Simulation summary

compound; symmetry; case; theory; remark; principal ⁶⁹Ga hyperfine value (smallest in size) [MHz]; principal ⁶⁹Ga hyperfine value (middle in size) [MHz]; principal ⁶⁹Ga hyperfine value (largest in size) [MHz]
gallium(III) nitride (GaN); -; Be_Ga–Mg_Ga pair, charge -1, spin 1/2, about C1 symmetry, nucleus: Ga with 4 N at 1.94 to 1.96 Å, 1.96 Å from the atom with the most spin; HSE06; the isotropic part lacks core polarization; -100; -102; -104
monoclinic gallia; -; Be_Ga–In_Ga pair, charge +1, spin 1, on the Ga site with 4 O at a mean 1.84 Å and the Ga site with 6 O at a mean 2.00 Å, about C1 symmetry, nucleus: Ga with 6 O at 1.91 to 2.16 Å, 2.16 Å from the atom with the most spin; HSE06; the isotropic part lacks core polarization; -16.5; -17.1; -17.7
monoclinic IGZO (InGaZnO₄); P2/m, No. 10; W_In–V_Ga pair, Ga and Zn ordered in rows, charge -1, spin 1/2, on the In site with 6 O at a mean 2.19 Å, about C1 symmetry, nucleus: Ga with 5 O at 1.79 to 2.14 Å, 3.62 Å from the atom with the most spin; HSE06; "sensitive to the k-mesh; the isotropic part lacks core polarization"; 22.4; 22.6; 27.3
zinc-blende GaAs; F-43m; Ga on As's site next to Zn on Ga's site, charge 0, spin 1/2, about Cs symmetry, nucleus: Ga with 4 As at 2.45 to 2.46 Å, 6.16 Å from the atom with the most spin, mean of 2 alike; HSE06; "probably depends on the cell's size; the isotropic part lacks core polarization"; 4.77; 5.49; 23.2